Computed values

## BaAu9Sb2 (space group R-3m)
r2SCAN results
plasma energy ħω_p: 3.55 eV
root-mean-square Fermi velocity: 5.77 ×10⁵ m/s
electrical resistivity times electron MFP: 24.6 ×10⁻¹⁶ Ω m²
lowest Drude plasma frequency: 3.01 eV
max. plasma freq.: 3.80 eV
resistivity–mean free path product along the best axis: 21.9 ×10⁻¹⁶ Ω m²

## TiMnAl2 (space group P4/mmm)
r2SCAN results
plasma energy ħω_p: 4.85 eV
root-mean-square Fermi velocity: 4.88 ×10⁵ m/s
electrical resistivity times electron MFP: 10.7 ×10⁻¹⁶ Ω m²
lowest Drude plasma frequency: 4.68 eV
max. plasma freq.: 4.93 eV
resistivity–mean free path product along the best axis: 10.5 ×10⁻¹⁶ Ω m²

## Sr2PtP3 (space group Fmmm)
r2SCAN results
plasma energy ħω_p: 3.17 eV
root-mean-square Fermi velocity: 5.02 ×10⁵ m/s
electrical resistivity times electron MFP: 27.7 ×10⁻¹⁶ Ω m²
lowest Drude plasma frequency: 1.61 eV
max. plasma freq.: 4.62 eV
resistivity–mean free path product along the best axis: 14.4 ×10⁻¹⁶ Ω m²

## Ba4RhI4 (space group C2/m)
r2SCAN+rVV10 results
plasma energy ħω_p: 1.40 eV
root-mean-square Fermi velocity: 3.18 ×10⁵ m/s
electrical resistivity times electron MFP: 80.5 ×10⁻¹⁶ Ω m²
lowest Drude plasma frequency: 0.22 eV
max. plasma freq.: 2.39 eV
resistivity–mean free path product along the best axis: 27.4 ×10⁻¹⁶ Ω m²

## CaLa2Au3 (space group Cmmm)
r2SCAN results
plasma energy ħω_p: 4.62 eV
root-mean-square Fermi velocity: 5.38 ×10⁵ m/s
electrical resistivity times electron MFP: 13.2 ×10⁻¹⁶ Ω m²
lowest Drude plasma frequency: 3.91 eV
max. plasma freq.: 5.08 eV
resistivity–mean free path product along the best axis: 11.6 ×10⁻¹⁶ Ω m²

## ZrRh3Si2 (space group C2/m)
r2SCAN results
plasma energy ħω_p: 2.62 eV
root-mean-square Fermi velocity: 2.85 ×10⁵ m/s
electrical resistivity times electron MFP: 22.2 ×10⁻¹⁶ Ω m²
lowest Drude plasma frequency: 1.80 eV
max. plasma freq.: 3.04 eV
resistivity–mean free path product along the best axis: 16.7 ×10⁻¹⁶ Ω m²

## Zr6CoSb2 (space group P-62m)
r2SCAN results
plasma energy ħω_p: 3.21 eV
root-mean-square Fermi velocity: 3.62 ×10⁵ m/s
electrical resistivity times electron MFP: 17.6 ×10⁻¹⁶ Ω m²
lowest Drude plasma frequency: 1.83 eV
max. plasma freq.: 4.92 eV
resistivity–mean free path product along the best axis: 7.68 ×10⁻¹⁶ Ω m²

## LaPd4P2 (space group P42/mnm)
r2SCAN results
plasma energy ħω_p: 3.31 eV
root-mean-square Fermi velocity: 2.78 ×10⁵ m/s
electrical resistivity times electron MFP: 14.4 ×10⁻¹⁶ Ω m²
lowest Drude plasma frequency: 2.79 eV
max. plasma freq.: 4.16 eV
resistivity–mean free path product along the best axis: 9.81 ×10⁻¹⁶ Ω m²